Simulation summary

1. CaAuZn$_{2}$, (010) surface slab, ca. 10 Å thick, in the ordered crystal's own setting, outermost Ca sites occupied by Mg: WC calculated electronic band gap 0.00 eV
2. NbW2Ge2Si4 (I4mm), (110) surface, 6.9 Å film: BLYP calculated electronic band gap 0.00 eV
3. Zr$_{4}$NbGa$_{3}$(101) (I4/mcm), film 9.4 angstroms in thickness: hybrid DFT (HSE06) calculated electronic band gap 0.00 eV
4. BaIrIn2 (Cmcm): hybrid DFT (HSE06) calculated electronic band gap 0.00 eV
5. TaRu$_{3}$Ge$_{2}$(110) (P4/mmm), film 8.5 angstroms in thickness: hybrid DFT (HSE06) calculated electronic band gap 0.00 eV
6. ordered Li$_{4}$Sr$_{0.5}$Ca$_{0.5}$Bi$_{2}$ (P2/m): hybrid DFT (HSE06) calculated electronic band gap 0.89 eV
7. Ge$_{2}$ZrF$_{8}$ (C2/m): hybrid DFT (HSE06) calculated electronic band gap 5.65 eV
8. LaTlI (P$\bar{3}$m1), 2D form, number of layers: 2: HSE06+D3 calculated electronic band gap 0.60 eV
9. Sc$_{2}$HfIn(110) (P4/mmm), film 9.2 angstroms in thickness: DFT (PBEsol) calculated electronic band gap 0.00 eV
10. ScZn$_{2}$(10$\bar{1}$0) (P6$_{3}$/mmc), film 4.5 angstroms in thickness: hybrid DFT (HSE06) calculated electronic band gap 0.00 eV
11. Mg$_{2}$MnI$_{3}$Br$_{3}$ (P1): hybrid DFT (HSE06) calculated electronic band gap 3.95 eV
12. Sc$_{2}$Se$_{2}$Te (Immm): hybrid DFT (HSE06) calculated electronic band gap 1.45 eV